First-principles data

With r2SCAN meta-GGA, we obtain for the rhombohedral SrZr(BO3)2(0001) surface (space group No. 148) (remark: may be polar) a surface energy of 2.17 J/m². Calculations on the cubic Nb-Ru compound Nb5Ru3(1 1 1) surface (space group No. 229) with r2SCAN meta-GGA yield a surface energy of 2.70 J/m².